First-principles data

intermetallic MnCu3Zn4 (#123), (100) biaxial strain, ε_∥ = +1.5%, ε_⊥ = 0 | r2SCAN meta-GGA | theoretical bandgap energy 0.00 eV
BSe (boron monoselenide) (#166), under 2 GPa | rev-vdW-DF2 | theoretical bandgap energy 1.48 eV